According to r2SCAN meta-GGA, an O atom (bonded to 2 In, 1 Ga and 1 Zn; 2.96 Å from the defect) at an O vacancy (charge +2; the missing O was bonded to 3 In; nearest metals In at 2.1 Å, In at 2.2 Å, In at 2.2 Å, Zn at 3.0 Å and In at 3.2 Å) in amorphous InGaZnO4 (remark: not checked against measurements; a learned potential made the glass; without the cell's charged background, about 0.2 eV higher per unit of positive charge; with the core hole its sign may differ) has an initial-state O 1s binding-energy shift (relative to its element's mean in the defect-free film) of -0.35 eV and an initial-state O 1s binding-energy shift (relative to the same atom without the defect) of -0.04 eV. According to PBEsol on HSE06 geometries, a Cu-on-Si substitution in alpha-quartz SiO2 (charge +1, spin 2, about C2 symmetry, nucleus: Si with 4 O at 1.60 to 1.65 Å, 3.08 Å from the atom with the most spin, mean of 2 alike) (remark: a lower, rearranged state exists; the isotropic part lacks core polarization) has an isotropic ²⁹Si hyperfine coupling a of 1.74 MHz and an axial ²⁹Si hyperfine coupling b (A∥ = a + 2b) of -0.56 MHz.